- UAu2 (Cmmm, #65): r²SCAN-L magnetization M 0.00 μB per atom
- V2MoTe6 (P-1, #2): rVV10 magnetization M 0.03 μB per atom
- C15 PuRu2: optB86b-vdW magnetization M 1.35 μB per atom
- Ba2LaRuO6 (R-3, #148), +3% [0001] uniaxial strain: GGA-PBEsol magnetization M 0.30 μB per atom
- gadolinium oxytelluride (I4/mmm, #139): HISS magnetization M 2.80 μB per atom
- TiTe3 (P4/mmm): GGA-PBEsol magnetization M 0.49 μB per atom
- CrSO4 (C2/c, #15): r2SCAN meta-GGA magnetization M 0.67 μB per atom
- B2 CoFe, +1.5% equibiaxial strain in (110): HSEsol magnetization M 2.48 μB per atom; vs expt.: unstrained CoFe (CsCl type (B2), Pm-3m): saturation moment per atom 2.35 μB (atomically ordered)
- Co3Ni (P-6m2, #187), +1% equibiaxial strain in (0001): GGA-PBEsol magnetization M 1.39 μB per atom
- Fe3Ir2Ni5 (P3m1): r2SCAN meta-GGA magnetization M 1.27 μB per atom
- RhPd3 (Pmmm): HSE12s (remark: doubtful) magnetization M 0.74 μB per atom
- Fe2Rh3Pt2 (C2/m, #12): HSE06 hybrid DFT (remark: not the ground state) magnetization M 1.56 μB per atom
- FeCo3Ni3 (P6_3/m, #176), -3.6% biaxial (0001) strain at constant perpendicular cell length: HSE06 hybrid DFT magnetization M 1.46 μB per atom
- Co3Pt3Cu (Cm, #8): r2SCAN meta-GGA magnetization M 0.97 μB per atom
- TiVS4 (P-3m1, #164), lattice fixed to that of HfVS4: r²SCAN+D3(BJ)-ATM magnetization M 0.17 μB per atom
- WOs2Ni (P4/mmm, #123), lattice fixed to that of WFe2Ni: r2SCAN meta-GGA magnetization M 0.00 μB per atom
- VPt3Se6Te2 (P3m1, #156), +1% [11-20] uniaxial strain: rev-vdW-DF2 magnetization M 0.13 μB per atom
- C36H22Br3N10 (P-1, #2), under 0.5 GPa: MS-PBEl magnetization M 0.01 μB per atom
- MnFeNiB (I-4, #82): GGA-PBE magnetization M 0.43 μB per atom
- IrNi5 (P-62m, #189): rMS-RPBEl magnetization M 0.69 μB per atom
- EuPd3B (Pm-3m): GGA-PBEsol magnetization M 1.34 μB per atom
- SnV2S5Te (P3m1), +1% biaxial strain in the (0001) plane: vdW-DF2 magnetization M 0.22 μB per atom
- Fe3CoSi4 (R3, #146), +3.6% biaxial (0001) strain at constant perpendicular cell length: r2SCAN meta-GGA magnetization M 0.46 μB per atom
- FeCuGe (Cmcm, #63), lattice fixed to that of FeCuSi: GGA-PBEsol magnetization M 0.00 μB per atom
- TiAuAg (I4mm, #107), lattice fixed to that of ScAuAg: GGA-PBEsol magnetization M 0.15 μB per atom
- MgNbCo2 (Fm-3m, #225): GGA-PBEsol magnetization M 0.25 μB per atom
- B2 MnPd (Pm-3m), -3% biaxial strain in the (111) plane: WC (remark: not the ground state) magnetization M 2.16 μB per atom
- C10H8Cl2CuI2N2 (P-1, #2): HSE06+D3(BJ) magnetization M 0.04 μB per atom
- Ba3HfMn2O9 (P-3m1), +4.5% shear strain between [0001] and [11-20]: mBJ magnetization M 0.00 μB per atom
- RbIrSbO6 (P312), +1.8% shear strain between [11-20] and [0001]: N12 magnetization M 0.30 μB per atom
- VCo2Pt (P4/mmm, #123): AM05 magnetization M 0.14 μB per atom
- Ag2CoSiTe4 (I-42m, #121), +2.4% biaxial (001) strain at constant perpendicular cell length: GGA-PBEsol magnetization M 0.28 μB per atom